## TiN(001)/amorphous ZrO2/TiN(001) with an excess of 5.2 O atoms nm⁻², interstitial O (2.3 Å into the electrode from the electrode's outer plane; nearest its centre are O at 0.0 Å, Ti at 2.1 Å and Ti at 2.1 Å) in a stack
PBEsol on r2SCAN geometries results
remark: atoms' shifts narrowly missed their lab check; one small model of the interface; includes a wider rearrangement of the stack; atoms move off their sites
defect-induced Ti 2p core-level binding energy shift (initial-state approximation, mean of 2 atoms at 2.1 Å from the defect centre): 0.14 eV
average initial-state Ti 2p BE shift due to the defect for the 2 atoms in the lower-valued of 2 groups 2.2 Å from its center: 0.03 eV
defect-induced Ti 2p core-level binding energy shift (initial-state approximation, single atom at 2.2 Å from the defect centre, higher-valued of 2 groups there): 0.11 eV
change in initial-state N 1s binding energy caused by the defect at one atom 2.7 Å from its centre: 0.79 eV
change in initial-state Ti 2p binding energy caused by the defect at one atom 2.8 Å from its centre: -0.26 eV
defect-induced N 1s core-level binding energy shift (initial-state approximation, mean of 4 atoms at 2.9 Å from the defect centre): 0.06 eV